First-principles data

r²SCAN gives an In atom (bonded to 5 O; to 6 O without the defect; 3.30 Å from the defect) at interstitial H (charge -1; as H on metal; nearest metals In at 1.8 Å, In at 2.0 Å, Ga at 2.7 Å, Zn at 2.7 Å and Zn at 3.0 Å) in amorphous InGaZnO4 (remark: not checked against measurements; a learned potential made the glass; usually not the lowest form at this charge; includes a lasting rearrangement of the glass; without the cell's charged background, about 0.2 eV higher per unit of positive charge; with the core hole its sign may differ) an initial-state indium 1s core-electron binding energy minus its mean value in the film without defects of -0.15 eV and an In 1s binding energy shift without final-state effects, relative to the same atom in the absence of the defect of 0.07 eV.